Ca1 K2 Sc2 Te5 (R3m, #160) by r2SCAN => shear modulus μ 20 GPa, E 49 GPa
Mn2FeSbO6 (R3) by r2SCAN+U => shear modulus μ 63 GPa, E 168 GPa
Al1 Co1 Na2 O4 (R-3m, #166) by r2SCAN => shear modulus μ 105 GPa, E 257 GPa
hexagonal FeInO3 (P6_3/mmc, #194) by r2SCAN+U+rVV10 => shear modulus μ 75 GPa, E 198 GPa
Mn2Co2C (P4/mmm) by r2SCAN => shear modulus μ 78 GPa, E 197 GPa
Al2 Fe1 Mn1 Ru2 (P4/mmm, #123) by r2SCAN => shear modulus μ 98 GPa, E 246 GPa
C1 Cr1 Ge1 Mn2 (Cmcm, #63) by r2SCAN => shear modulus μ 83 GPa, E 206 GPa
Bi2 O7 Os1 Y1 (Amm2, #38) by r2SCAN => shear modulus μ 54 GPa, E 143 GPa